First-principles data

BaNi2P8 (#139) by DFT (r2SCAN) → net magnetization 0.00 Bohr magnetons per atom
YMo(BO3)2 (#148) by DFT (r2SCAN) → net magnetization 0.00 Bohr magnetons per atom